## Hf2CoAu(010) (#11), 6.2 Å film
HSE06 hybrid DFT results
remark: doubtful: it includes the strain energy of another functional's geometry
γ_surf: 2.08 J m⁻²

## orthorhombic copper germanium selenide, point defect Al_Ge, 1 in 5
r2SCAN meta-GGA results
density of electronic states g(E) within roughly 0.4 eV on either side of the Fermi level: 0.244 states/eV per atom

## ZnS (Cm), Se substituting for Zn (site 2 of 5), 1 in 15
HSE06 hybrid DFT results
calculated widest band gap in the vicinity of the Fermi level: 2.290 eV
calculated E_LUMO − E_HOMO: 2.290 eV
measured: undoped ZnS (sphalerite, F-43m): band gap 3.7 eV (0 K)

## Ti8CN3 (#115), neutral point defect V_N (site 2 of 2), 24-atom cell
r2SCAN meta-GGA results
average outward displacement of the defect's nearest neighbors: 0.031 Å
largest host-atom relaxation distance: 0.082 Å

## Tl2MnSnCl6(11-20) (#148), 11.1 Å film
r2SCAN meta-GGA results
remark: not the ground state
conduction band minimum below the vacuum level: 3.24 eV

## Ru6Cu2IrCo6 (Cm)
GAM results
remark: not the ground state
density of electronic states g(E) within roughly 0.4 eV on either side of the Fermi level: 1.310 states/eV per atom
spin polarization around the Fermi energy: -18.31 %
maximum spin magnetic moment on a single atom: 1.844 μB

## TaRh2Ni (#123), neutral point defect V_Rh, 32-atom cell
HSE06 hybrid DFT results
density of electronic states g(E) within roughly 0.4 eV on either side of the Fermi level: 0.467 states/eV per atom

## GdIr2Si2 (#139), point defect Zn_Si, 1 in 10
DFT (PBEsol) results
remark: not the ground state
density of electronic states g(E) within roughly 0.4 eV on either side of the Fermi level: 0.377 states/eV per atom
spin polarization around the Fermi energy: -11.37 %
total spin magnetic moment of the cell: 34.88 μB
maximum spin magnetic moment on a single atom: 6.965 μB